## Sc5AlN6 in Cmmm, (010) surface, 6.6 Å film
HSE06 results
computed E$_{g}$^dir: 1.616 eV

## stannite Cu$_{2}$HgSnSe$_{4}$, magnesium at the copper position (MgCu), 1 of 8 replaced
HSE06 results
remark: doubtful: it includes the strain energy of another functional's geometry
substitution energy: -1.16 eV

## Ti$_{3}$CoSi$_{2}$ in Pnnm, (100) surface plane, slab thickness = 12.6 Å
r2SCAN results
mean distance to the closest neighbouring atom: 2.410 Å
geometric slab thickness excluding atomic radii: 12.01 Å
minimum interatomic distance: 2.267 Å

## CaRh$_{6}$As$_{4}$ in P$\bar{6}$m2, germanium at the arsenic position (GeAs) (9-fold site), 1 of 12 replaced
MACE-MPA-0 (machine-learned potential) results
substitution energy: -0.32 eV

## Al$_{8}$P$_{7}$As in Pm, neutral arsenic self-interstitial ($\mathrm{As_{i}}$), cell size N$_{atoms}$ = 32
HSE06 results
computed occupied-unoccupied gap: 0.000 eV

## ScOI in C2/m, sheet, 2 layers
vdW-DF3-opt2 results
E$_{vac}$ − E$_{CBM}$: 3.95 eV

## ZrMnZn$_{3}$Cu in R3m
LDA results
volume: 13.5 Å^3/atom

## Rb$_{2}$Cu$_{2}$STe in Amm2, neutral missing rubidium atom (VRb) (next to 4 Cu, 4 S and 1 Te), 36-atom supercell, elemental reference states
HSE06 results
remark: doubtful: it includes the strain energy of another functional's geometry
formation energy: 2.93 eV

## Fe3Pt2Ni in C2/m, (100) surface, 12.8 Å film
r2SCAN+rVV10 results
D(E) averaged from about 0.2 eV below to about 0.2 eV above E$_{F}$: 0.651 states/eV per atom
spin polarisation of the electronic states near the Fermi level: -54.86 %
largest local magnetic moment (spin contribution): 3.272 μ_B

## TiNbO$_{4}$ in Cm, nitrogen at the oxygen position (NO) (site 7 of 9), 4.17% N-doped
r2SCAN results
a: 8.944 Å
lattice parameter b: 6.707 Å
c: 7.276 Å
mean distance between the dopant and its 3 nearest neighbours: 1.983 Å
relative change in mean atomic volume: 0.334 %

## K$_{2}$PtH$_{4}$ in P4$_{2}$/mnm, (100) surface plane, slab thickness = 8.3 Å
HISS results
computed E$_{g}$^dir: 4.445 eV

## Sn$_{2}$PtS$_{6}$ in C2/m, 2D form, layer count 2
r2SCAN+D3(BJ) results
electron band mass: 0.70 m₀

## RhCuAg$_{7}$ in Imm2
r2SCAN results
D(E) averaged from about 0.4 eV below to about 0.4 eV above E$_{F}$: 0.405 states/eV per atom
E$_{mix}$ (ref. RhCu$_{8}$ and RhAg$_{8}$, both I4/mmm): 41.67 meV atom⁻¹

## Na$_{2}$CdSnBr$_{6}$ in R3, neutral missing bromine atom (VBr) (site 2 of 2), 30-atom supercell, elemental reference states
HSE06 results
formation energy: 2.88 eV

## 2H-molybdenum disulfide in P6$_{3}$/mmc, silicon at the sulfur position (SiS), 1 of 16 replaced
vdW-DF3-opt2 results
computed occupied-unoccupied gap: 0.067 eV

## Mg$_{4}$Pd$_{5}$Au in P4/mmm, (110) surface plane, slab thickness = 4.5 Å
HSE06 results
computed bandgap energy: 0.00 eV